HSE06 hybrid DFT predicts that TlWBr6 (space group C2/c) has a highest W on-site moment magnitude within atom-centered spheres of 0.66 Bohr magnetons.
HSE06 hybrid DFT predicts that double perovskite Ca<sub>2</sub>FeWO<sub>6</sub> (space group P2<sub>1</sub>/c) has a highest Fe on-site moment magnitude within atom-centered spheres of 3.45 Bohr magnetons.
HSE06 hybrid DFT predicts that NiInZrS<sub>3</sub> (space group P-1) has a highest Ni on-site moment magnitude within atom-centered spheres of 0.91 Bohr magnetons.
HSE06 hybrid DFT predicts that Ce<sub>3</sub>Cu<sub>4</sub>As<sub>4</sub>O<sub>2</sub> (space group I4/mmm) has a highest Ce on-site moment magnitude within atom-centered spheres of 0.95 Bohr magnetons.
HSE06 hybrid DFT gives SrCuCoF<sub>6</sub> (space group C2) a highest Co on-site moment magnitude within atom-centered spheres of 2.63 Bohr magnetons and a highest Cu on-site moment magnitude within atom-centered spheres of 0.83 Bohr magnetons.
HSE06 hybrid DFT gives Na3LiCuTeO6 (space group C2) a highest Cu on-site moment magnitude within atom-centered spheres of 0.75 Bohr magnetons.
HSE06 hybrid DFT predicts that Rb<sub>8</sub>Rh<sub>3</sub>O<sub>8</sub> (space group C2/m) has a highest Rh on-site moment magnitude within atom-centered spheres of 0.75 Bohr magnetons and a highest O on-site moment magnitude within atom-centered spheres of 0.16 Bohr magnetons.
HSE06 hybrid DFT gives MgCoP<sub>2</sub>O<sub>7</sub> (space group P-1) a highest Co on-site moment magnitude within atom-centered spheres of 2.58 Bohr magnetons.
HSE06 hybrid DFT gives SrFe<sub>2</sub>O(BO<sub>3</sub>)<sub>2</sub> (space group R32) a highest Fe on-site moment magnitude within atom-centered spheres of 3.72 Bohr magnetons.
HSE06 hybrid DFT predicts that SrMgCo(PO<sub>4</sub>)<sub>2</sub> (space group P-1) has a highest Co on-site moment magnitude within atom-centered spheres of 2.58 Bohr magnetons.
HSE06 hybrid DFT predicts that Fr2NbF6 (space group C2/m) has a highest Nb on-site moment magnitude within atom-centered spheres of 0.48 Bohr magnetons.
HSE06 hybrid DFT predicts that NaSr<sub>2</sub>OsO<sub>6</sub> (space group P2<sub>1</sub>/c) has a highest Os on-site moment magnitude within atom-centered spheres of 0.43 Bohr magnetons.
HSE06 hybrid DFT predicts that Fe<sub>3</sub>(SO<sub>4</sub>)<sub>4</sub>·2H<sub>2</sub>O (space group P2<sub>1</sub>/c) has a highest Fe on-site moment magnitude within atom-centered spheres of 4.09 Bohr magnetons.
HSE06 hybrid DFT gives Mn<sub>3</sub>In<sub>2</sub>Cl<sub>8</sub> (space group C2/m) a highest Mn on-site moment magnitude within atom-centered spheres of 4.49 Bohr magnetons.
HSE06 hybrid DFT predicts that Cs<sub>2</sub>NaUCl<sub>6</sub> (space group Fm-3m) has a highest U on-site moment magnitude within atom-centered spheres of 2.71 Bohr magnetons.
HSE06 hybrid DFT predicts that MgFe<sub>2</sub>O(PO<sub>4</sub>)<sub>2</sub> (space group Pnma) has a highest Fe on-site moment magnitude within atom-centered spheres of 4.04 Bohr magnetons and a highest O on-site moment magnitude within atom-centered spheres of 0.11 Bohr magnetons.